[Ag(C2HO4)(H2O)2] in aqueous solution, distorted T-shaped, singlet, ligand bound by 1 carboxyl O, protonated at carboxyl O; ligand, in any protonation state: oxalate by B3LYP-D4/C-PCM with no outer waters -> bond length from Ag to the ligand's carboxyl O 2.213 Å, shortest bond length from Ag to water 2.249 Å, longest bond length from Ag to water 2.553 Å